| Formula | System | Theory | Remark | Energy change from the stoichiometric interface (relative to F2 at 0 K, uncorrected) [eV per F added] |
|---|---|---|---|---|
| shorted MIM capacitor with a wurtzite Al0.67Sc0.33N(0001) dielectric and Mo(110) electrodes | 8 cation planes thick, ordered alloy with zigzag chains of the rarer cation, bcc Mo strained to fit the film, single domain, with 1/3 F added for each outermost cation at its top interface, polarized away from the top interface | RPBE on r2SCAN+rVV10 geometries | not checked against measurements; an interface reacted; includes any change in the interface's reconstruction | -2.71 |